Computed values

revTPSS gives CaNi$_2$P$_2$ (I4/mmm) a density of states within about 0.4 eV of the Fermi energy of 0.466 states/eV per atom.
r2SCAN meta-GGA gives Cu3Ge (P-6m2) (remark: doubtful) a density of states within about 0.4 eV of the Fermi energy of 0.258 states/eV per atom.
WC predicts that the point defect $\mathrm{Zn_{Si}}$ (site 2 of 4) in TiPt$_3$Si$_4$ (Pm) (site fraction 1/16) has a density of states within about 0.4 eV of the Fermi energy of 0.492 states/eV per atom.
PBE+D3(BJ) predicts that the point defect $\mathrm{P_{Se}}$ in NbWSe$_2$Te$_2$ (P$\bar{6}$m2) (site fraction 1/8) (remark: doubtful) has a density of states within about 0.4 eV of the Fermi energy of 0.578 states/eV per atom.
DFT (PBEsol) gives a neutral Mo-on-Nb antisite in NbMoAl10 (R-3) (48-atom cell) a density of states within about 0.4 eV of the Fermi energy of 0.227 states/eV per atom.
GFN1-xTB (tight binding) predicts that the point defect $\mathrm{N_{C}}$ (site 2 of 2) in Si$_2$CGe (P3m1) (site fraction 1/8) has a density of states within about 0.4 eV of the Fermi energy of 0.124 states/eV per atom.
DFT (PBE) predicts that a neutral O vacancy (next to 1 Nb and 1 Ti) in Sr2NbTiO6 (P4/mmm) (30-atom cell) has a density of states within about 0.4 eV of the Fermi energy of 0.304 states/eV per atom.
DFT (PBEsol) gives C14 Laves phase CaLi$_2$ a density of states within about 0.4 eV of the Fermi energy of 0.711 states/eV per atom.
r2SCAN meta-GGA gives the point defect $\mathrm{S_{As}}$ in ordered GaAs$_{0.5}$Sb$_{0.5}$ (P3m1) (with 11.1% sulfur) a density of states within about 0.4 eV of the Fermi energy of 0.148 states/eV per atom.
r2SCAN meta-GGA gives SrPtSb$_3$ (Fmm2) a density of states within about 0.4 eV of the Fermi energy of 0.451 states/eV per atom.
DFT-LDA gives In2PSb (R3m) a density of states within about 0.4 eV of the Fermi energy of 0.079 states/eV per atom.
DFT (PBEsol) predicts that ordered Si$_{0.5}$Ge$_{0.25}$Sn$_{0.25}$ (P3m1) has a density of states within about 0.4 eV of the Fermi energy of 0.103 states/eV per atom.